First-principles data

homogeneous gas reaction HfCl4 + SiH3 → HfCl3 + SiH3Cl (abstraction route); PBE0-D3(BJ)//ωB97X-D3(BJ) (remark: the same calculation in ωB97M-V missed its lab check on transition metals' reaction enthalpies; strong spin-orbit coupling is left out); enthalpy of reaction at 298 K: 47.4 kJ mol⁻¹
gas-phase reaction Al(CH3CH(CH2)CH3)2Cp → Al(CH3CH(CH2)CH3)(CH3)Cp + CH3CHCH2; PBE0-D3(BJ) (remark: not checked against measurements); reaction enthalpy at 298 K: 91.0 kJ mol⁻¹; entropy change of the reaction at 298 K and 1 bar: 200 J/(mol K)
gas-phase reaction BMe2(NEtMe) → BHMe2 + MeN=CHMe; ωB97M-V//PBE0-D3(BJ) in PySCF (remark: not checked against measurements); reaction enthalpy at 298 K: 208.2 kJ mol⁻¹
formation of MoHClI4 from MoI4 and HCl by gas-phase oxidative addition; PW6B95-D3(BJ)//ωB97X-D3(BJ) (remark: the same calculation in ωB97M-V missed its lab check on transition metals' reaction enthalpies); enthalpy of reaction at 298 K: 90.9 kJ mol⁻¹
gas-phase silylation Co(acac)2 + SiH4 → Co(SiH3)(acac) + Hacac, Hacac: acetylacetone (enol), acac: acetylacetonate; PW6B95-D3(BJ)//ωB97X-D3(BJ) (remark: not checked against measurements); enthalpy of reaction at 298 K: 173.1 kJ mol⁻¹
gas-phase reaction Zr(NEtMe)4 → ZrH(NEtMe)3 + MeN=CHMe; ωB97M(2)//PBE0-D3(BJ) (remark: not checked against measurements); reaction enthalpy at 298 K: 164.1 kJ mol⁻¹
gas-phase reaction RhF6 + HI → RhF5I + HF; PW6B95-D3(BJ)//ωB97X-D3(BJ) (remark: the same calculation in ωB97M-V missed its lab check on transition metals' reaction enthalpies; spin-contaminated; a ground state's spin is unsure); enthalpy of reaction at 298 K: -168.3 kJ mol⁻¹
the gas-phase reaction BH2Br → BH2 + Br; ωB97M(2)//PBE0-D3(BJ) (remark: not checked against measurements); reaction enthalpy at 298 K: 446.6 kJ mol⁻¹
gas-phase reaction Ir(EtCp)(chd) → Ir(cyclo[C(CH2)CHCHCHCH])(chd) + CH3, chd: 1,3-cyclohexadiene; r2SCAN+rVV10//PBE0-D3(BJ) (remark: not checked against measurements); reaction enthalpy at 298 K: 298.9 kJ mol⁻¹
gas-phase reaction Al(dmap)Cl2 → Al(CH3NCH2CH(CH3)O)Cl2 + CH3, dmap: 1-dimethylamino-2-propoxide; optB88-vdW//PBE0-D3(BJ) (remark: not checked against measurements); reaction enthalpy at 298 K: 303.0 kJ mol⁻¹
the gas-phase ligand exchange Rh(C2H4)2(acac) + Al(CH3)3 → Rh(C2H4)2(CH3) + Al(acac)(CH3)2, acac: acetylacetonate; PW6B95-D3(BJ)//ωB97X-D3(BJ) (remark: not checked against measurements); enthalpy of reaction at 298 K: -91.1 kJ mol⁻¹
gas-phase reaction Ru(chd)(CO)2 + SiH3OH → RuH(OSiH3)(chd)(CO)2, second reactant: a molecular model of a lone silanol, in its smallest model; surface modeled: silica; chd: 1,3-cyclohexadiene; ωB97M-V//ωB97X-D3(BJ) (remark: not checked against measurements; the path may end in a higher isomer of the product); enthalpy of reaction at 298 K: -20.5 kJ mol⁻¹; Gibbs free energy of reaction at 100 °C and 1 bar: 47.2 kJ mol⁻¹; Gibbs free energy of reaction at 200 °C and 1 bar: 65.7 kJ mol⁻¹; Gibbs free energy of reaction at 300 °C and 1 bar: 84.1 kJ mol⁻¹; Gibbs free energy of reaction at 400 °C and 1 bar: 102.4 kJ mol⁻¹
the gas-phase reaction Ru(C2H5)Cp(CO)2 + SiH3OH → Ru(OSiH3)Cp(CO)2 + C2H6, second reactant: a molecular model of a lone silanol, in its smallest model; surface modeled: silica; ωB97M-V//ωB97X-D3(BJ) (remark: not checked against measurements); enthalpy of reaction at 298 K: -10.2 kJ mol⁻¹; Gibbs free energy of reaction at 100 °C and 1 bar: -4.5 kJ mol⁻¹; Gibbs free energy of reaction at 200 °C and 1 bar: -2.5 kJ mol⁻¹; Gibbs free energy of reaction at 300 °C and 1 bar: -0.3 kJ mol⁻¹; Gibbs free energy of reaction at 400 °C and 1 bar: 2.0 kJ mol⁻¹
the gas-phase reaction SiCl2 → SiCl + Cl; r2SCAN-D4//PBE0-D3(BJ); reaction enthalpy at 298 K: 433.2 kJ mol⁻¹
gas-phase reaction cyclo[CH2CH2CH2CH2CH2CH2] → cyclo[CH2CH2CH2CH2CHCH] + H2; r2SCAN-D4//PBE0-D3(BJ) (remark: not checked against measurements); reaction enthalpy at 298 K: 121.6 kJ mol⁻¹
homogeneous gas reaction ZnCl2 + CH3 → ZnCl + CH3Cl (abstraction route); PW6B95-D3(BJ)//ωB97X-D3(BJ); enthalpy of reaction at 298 K: 66.3 kJ mol⁻¹
gas-phase reaction HfCl4 + NH3 → HfCl3(NH2) + HCl; PBE0-D3(BJ) (remark: not checked against measurements); reaction enthalpy at 298 K: 76.3 kJ mol⁻¹; ΔrS(298 K, 1 bar): 28 J/(mol K)
gas-phase ligand-exchange reaction AlH(CH3)2 + Si2H6 → AlH2(CH3) + CH3SiH2SiH3; PBE0-D3(BJ)//ωB97X-D3(BJ) (remark: not checked against measurements); enthalpy of reaction at 298 K: 4.5 kJ mol⁻¹
gas-phase formation of SiH3SiCl3 and HCl from SiCl4 and SiH4 by silylation; PW6B95-D3(BJ)//ωB97X-D3(BJ) (remark: not checked against measurements); enthalpy of reaction at 298 K: 83.6 kJ mol⁻¹
gas-phase reaction SiH3(NiPr2) → SiH3(NHiPr) + propene; ωB97M-V//PBE0-D3(BJ) (remark: not checked against measurements); reaction enthalpy at 298 K: 63.0 kJ mol⁻¹; ΔrG (298 K, 1 bar): 6 kJ mol⁻¹; ΔrG (500 K, 1 bar): -33 kJ mol⁻¹; ΔrG (700 K, 1 bar): -72 kJ mol⁻¹
the gas-phase reaction SiCl3OCH(CH2N(CH3)2)(CH3) → CH3N(CH3)CH2CHCH2 + SiCl3OH; rev-vdW-DF2//PBE0-D3(BJ) (remark: not checked against measurements); reaction enthalpy at 298 K: 73.6 kJ mol⁻¹
gas-phase reaction Mo(CH2CHCH2)Cp(CO)2 → MoCp(CO)2 + CH2CHCH2; PBE0-D3(BJ) (remark: not checked against measurements; a ground state's spin is unsure); reaction enthalpy at 298 K: 329.3 kJ mol⁻¹; entropy change of the reaction at 298 K and 1 bar: 204 J/(mol K)
gas-phase reaction HCl + Si(O)(OSiH3)2 → SiCl(OH)(OSiH3)2, second reactant: a molecular model of a silanone, which is an Si=O; surface modeled: silica; r2SCAN-D4//ωB97X-D3(BJ) (remark: not checked against measurements); enthalpy of reaction at 298 K: -283.4 kJ mol⁻¹
gas-phase reaction Pt(acac)2 + HF → PtF(acac) + Hacac, acac: acetylacetonato; r2SCAN-D4//PBE0-D3(BJ) (remark: not checked against measurements); reaction enthalpy at 298 K: 192.8 kJ mol⁻¹